Simulation summary

Formula	Case	Functional	Remark	Ir 4f7/2 core-level binding energy (CLBE, Fermi-level reference, aligned to one measured peak) [eV]	Ir 4f7/2 relative binding energy (substrate line set to zero) [eV]
Ir(111) surface with a 1/4 ML (2×2) oxygen overlayer in fcc hollow sites	surface Ir atom (bonded to 9 Ir, and to C of the adsorbate; 1.0 Å below the adsorbate-free surface's top heavy atom) beside intact adsorbed dicobalt hexacarbonyl tert-butylacetylene, θ = 0.98 nm⁻²	PBEsol ΔSCF on r2SCAN+rVV10 geometries	its lab check passed, but had no case like this; at best metastable, as a reacted form is lower	60.48	-0.32